{"compound": "FeMn₂(CO)₁₄(s)", "system": "2 formula units per primitive cell of the C2/m molecular crystal", "method": "PBE0-D4//rev-vdW-DF2", "remark": "the same calculation in rev-vdW-DF2 missed its lab check on differences between like compounds; melting and decomposition are ignored; this method overstates metal-organics' vapor pressures, on average over tenfold", "log10 VP (Pa, 25 °C)": -2.2, "log10 VP (Pa, 75 °C)": 0.6, "log10 VP (Pa, 125 °C)": 2.6, "temperature for a sublimation pressure of 1 Torr [K]": 384}
{"compound": "solid Ti(C9H27Si4)(NMe2)3 (C9H27Si4 has SMILES C[Si](C)(C)[Si-]([Si](C)(C)C)[Si](C)(C)C)", "system": "molecular solid in R3c, primitive cell of 2 formula units, assumed to pack like the corresponding hafnium compound", "method": "PBE0-D4//rev-vdW-DF2", "remark": "the same calculation in rev-vdW-DF2 missed its lab check on differences between like compounds; melting and decomposition are ignored; this method overstates metal-organics' vapor pressures, on average over tenfold", "log10 VP (Pa, 25 °C)": -1.6, "log10 VP (Pa, 150 °C)": 3.9, "log10 VP (Pa, 200 °C)": 5.3, "log10 VP (Pa, 250 °C)": 6.4, "temperature for a sublimation pressure of 1 Torr [K]": 372}
{"compound": "solid Ba(C14H23)2(thf) (C14H23 has SMILES CC(C)c1cc(C(C)C)c(C(C)C)[cH-]1)", "system": "molecular solid in C2/c, primitive cell of 2 formula units, assumed to pack like the corresponding strontium compound", "method": "PBE0-D4//rev-vdW-DF2", "remark": "the same calculation in rev-vdW-DF2 missed its lab check on differences between like compounds; melting and decomposition are ignored; this method overstates metal-organics' vapor pressures, on average over tenfold", "log10 VP (Pa, 25 °C)": -5.9, "log10 VP (Pa, 200 °C)": 3.9, "log10 VP (Pa, 250 °C)": 5.5, "log10 VP (Pa, 300 °C)": 6.7, "temperature for a sublimation pressure of 1 Torr [K]": 428}
{"compound": "solid Fe(C7H8BO2)(C5H5) (C7H8BO2 has SMILES c1cc[c-](B2OCCO2)c1)", "system": "P212121 molecular crystal, primitive cell of 4 formula units", "method": "PBE0-D4//rev-vdW-DF2", "remark": "the same calculation in rev-vdW-DF2 missed its lab check on differences between like compounds; melting and decomposition are ignored; this method overstates metal-organics' vapor pressures, on average over tenfold", "log10 VP (Pa, 25 °C)": 0.0, "log10 VP (Pa, 75 °C)": 2.4, "log10 VP (Pa, 125 °C)": 4.1, "log10 VP (Pa, 175 °C)": 5.5, "temperature for a sublimation pressure of 1 Torr [K]": 343}
{"compound": "solid Ga2(C5H9O2)2(C4H9)4 (C5H9O2 has SMILES [O-]CC1CCCO1, C4H9 has SMILES [CH2-]C(C)C)", "system": "molecular crystal, space group P-1, 1 formula unit per primitive cell, hypothetical packing copied from the Al analogue", "method": "rev-vdW-DF2", "remark": "this method missed its lab check on differences between like compounds; melting and decomposition are ignored; this method overstates metal-organics' vapor pressures, on average over tenfold; this functional's sublimation energies depend on the pseudopotentials", "log10 VP (Pa, 25 °C)": -8.2, "log10 VP (Pa, 150 °C)": 0.1, "log10 VP (Pa, 200 °C)": 2.3, "log10 VP (Pa, 250 °C)": 4.0, "temperature for a sublimation pressure of 1 Torr [K]": 470}